Computed values

revPBE run on Ge2Si [Imma], (1 0 0) surface, 4.0-Å-thick slab passivated with hydrogen finished: ionization potential = 4.84 eV
PBEsol+D3(BJ) run on wurtzite-derived MgGeN2, (1 0 0) surface, 13.7 Å thick film finished: ionization potential = 4.89 eV
DFT (PBEsol) run on SnGeSi [P3m1], (11-20) surface, 8.3-Å-thick slab passivated with hydrogen finished: ionization potential = 4.53 eV
HSE06@PBE run on IrSbTe [Pca21], (100) surface, 12.8 Å film finished: ionization potential = 5.14 eV
HSE06+D3(BJ) run on GaAlSbBi [R3m], (11-20) surface, 6.7 Å thick film finished: ionization potential = 4.75 eV
revPBE run on NaBiO2 [C2/c], (0 0 1) surface, 7.2 Å thick film finished: ionization potential = 4.06 eV
HSE06 hybrid DFT run on BiSb3Te6, sheet (remark: doubtful: the run may have ended in a false, metastable or unconverged electronic or spin state) finished: ionization potential = 5.24 eV
DFT-LDA run on Bi2AsSb3Se4Te5, 2D form (remark: doubtful) finished: ionization potential = 5.15 eV